Formula  Space group  System  Method  Remark  E_f [eV per atom]  lab value
rhombohedral Sc2SeTe2  R3m  -  rev-vdW-DF2  -  -1.35  -
Zr3NbCN2  Imm2  -  PET-OMat-S (machine-learned potential)  -  -1.21  -
rhombohedral CaY3Al8  R3m  -  AM05  doubtful: it includes the strain energy of another functional's geometry  -0.49  -
Sc3Al3WO12  R3  -  r2SCAN meta-GGA  -  -3.26  -
CuAg4  Immm  -  optPBE-vdW  -  0.05  -
monoclinic Pb2Ag2Bi2Se3S3  Pm  -  revTPSS  doubtful: it includes the strain energy of another functional's geometry  -0.33  -
NbSn2S3Te2Se  Cm  -  r2SCAN+rVV10  doubtful: it includes the strain energy of another functional's geometry  -0.52  -
ScTaZr6  P-6m2  -  PET-OMat-S (machine-learned potential)  -  0.06  -
monoclinic LuZrFeGe2  C2/m  -  TM  doubtful: it includes the strain energy of another functional's geometry  -0.74  -
cubic Mg2GeS4  Fd-3m  -  r2SCAN meta-GGA  -  -1.07  -
Co2Si  P63/mmc  -  SevenNet-l3i5 (machine-learned potential)  -  -0.44  Co2Si (Pnma): formation enthalpy = -115 kJ/mol, or -0.399 eV/atom (298 K)
rhombohedral Fe3CoSi4  R3  -  HSE06 hybrid DFT  doubtful  -0.18  -
tetragonal HfTiNbGe  P4mm  -  RPA@r2SCAN  -  -0.35  -
trigonal Ti6In2N  P-3m1  -  optB88-vdW  doubtful: it includes the strain energy of another functional's geometry  -0.61  -
orthorhombic BaAg2ZnPb  Imm2  -  HSE06 hybrid DFT  -  -0.26  -
orthorhombic AlB3N4  Amm2  -  HSE06 hybrid DFT  doubtful: it includes the strain energy of another functional's geometry  -1.05  -
orthorhombic CuNi2AuIn2  Cmmm  -  OFR2  doubtful: it includes the strain energy of another functional's geometry  -0.04  -
trigonal Cd2PtSSe2  P-3m1  -  r2SCAN meta-GGA  -  -0.43  -
SnPb5Se3TeS2  Cm  -  DFT (PBEsol)  -  -0.48  -
tetragonal ZrAgGe  I4/mmm  -  OFR2  doubtful: it includes the strain energy of another functional's geometry  -0.52  -
triclinic AgCu2O4  P-1  ordering with P-1 symmetry, 50% of pairs unlike  MACE-MPA-0 (machine-learned potential)  doubtful: it relaxed to a cell whose proportions differ from the given one's by over 8%  -0.45  -
tetragonal TiAuIn2  P4/mmm  -  r2SCAN meta-GGA  -  -0.28  -
AmBi  R-3m  -  r2SCAN meta-GGA  -  -0.79  -
tetragonal ZrPt6Cu  P4/mmm  -  optPBE-vdW  doubtful: it includes the strain energy of another functional's geometry  -0.59  -
MgCrSi4O10  P4/ncc  -  HSE06 hybrid DFT  -  -2.77  -
triclinic Sr2LaRuO6  P-1  -  TM  doubtful: it includes the strain energy of another functional's geometry  -2.46  -
monoclinic Ni2Co3Pd2  C2/m  -  MACE-MPA-0 (machine-learned potential)  -  0.05  -
orthorhombic Ti6AlGaN2  Amm2  -  MS1  doubtful: it includes the strain energy of another functional's geometry  -1.06  -
monoclinic CaPdAgSn2  C2  -  DFT (PBEsol)  -  -0.50  -
trigonal Hf2TaZrS8  P3m1  -  rVV10  -  -1.54  -
rhombohedral SrCaSSe  R3m  -  DFT (PBEsol)  -  -2.11  -
trigonal Ca3Y2MoO9  P-3m1  -  r2SCAN-L  doubtful: it includes the strain energy of another functional's geometry  -2.92  -